First-principles data

BaSr2Au2 [P4/mbm] by r²SCAN → shortest Au–Au distance 3.03 Å, Ba–Au nearest-neighbor distance 3.36 Å, Sr–Au nearest-neighbor distance 3.37 Å
Ti6P2N [C2/m] by r²SCAN → plasma frequency ω_p 2.84 eV, RMS Fermi velocity 2.47 ×10⁵ m/s, ρλ 16.0 ×10⁻¹⁶ Ω m², ω_p,min 1.82 eV, maximum plasma frequency 3.50 eV, ρλ along the most favorable axis 10.6 ×10⁻¹⁶ Ω m²
MnPt6Zn5 [Cmmm] by r²SCAN → V/N 14.3 Å3/atom
BiCr2WO8 [Cmmm] by r2SCAN+U → orbital-resolved DOS at E_F for Bi 6s (eV⁻¹ per Bi atom) 0.21, orbital-resolved DOS at E_F for Bi 6p (eV⁻¹ per Bi atom) 0.013, orbital-resolved DOS at E_F for Cr 3d (eV⁻¹ per Cr atom) 0.070, orbital-resolved DOS at E_F for W 5d (eV⁻¹ per W atom) 0.13, orbital-resolved DOS at E_F for O 2p (eV⁻¹ per O atom) 0.069
Y4TeSe3 [P63/mmc] by r2SCAN+rVV10 → C_abs/V of a small sphere in water (400–700 nm) 43 μm²/μm³, C_abs/V of a small sphere in water (700–1350 nm) 5.3 μm²/μm³
C48H26S2 [C2] by r2SCAN+rVV10 → C–H nearest-neighbor distance 1.08 Å, shortest C–C distance 1.21 Å, C–S nearest-neighbor distance 1.73 Å
Mo3C2 [R-3c] by r²SCAN → V/N 11.7 Å3/atom
Mg2Ir5B2P [P4/mbm] by r²SCAN (remark: metallic, and in good metals electrons carry most of the heat) → Pugh's ductility index (B/G) 2.42, longitudinal sound velocity 5.24 km/s, shear wave velocity 2.71 km/s, average sound velocity 3.03 km/s, Debye temperature (Θ_D) 388 K, theoretical minimum κ_L 1.1 W/m·K